Computed values

compound	symmetry	functional	remark	ω_max(Γ) [cm^-1]
HfNb2Ge	Cmcm	DFT-PBEsol	without LO-TO splitting	271
tetragonal ScCaSe2	P4/mmm	MACE-MPA-0 (machine-learned potential)	without LO-TO splitting	223
CoCu2Al3	P3m1	DFT-PBEsol	without LO-TO splitting	367
trigonal TlPbRbBr6	P312	DFT-PBEsol	without LO-TO splitting	146